Ni$_{2}$Pt [P-3m1], on the lattice of Ir2Pt by PBEsol -> stiffness matrix element C12 65.31 GPa, stiffness matrix element C13 43.66 GPa, stiffness matrix element C33 146.4 GPa, stiffness matrix element C44 39.74 GPa, largest local magnetic moment (spin contribution) 0.796 μ_B, Hill-averaged Poisson ratio 0.256
MnIrCoSn [F-43m] by r2SCAN -> stiffness matrix element C12 156.8 GPa, stiffness matrix element C44 107.6 GPa, largest local magnetic moment (spin contribution) 3.702 μ_B, Hill-averaged Poisson ratio 0.327, aggregate compressional wave velocity V$_{P}$ 4.805 km/s, transverse sound velocity v$_{t}$ of the polycrystalline aggregate 2.434 km/s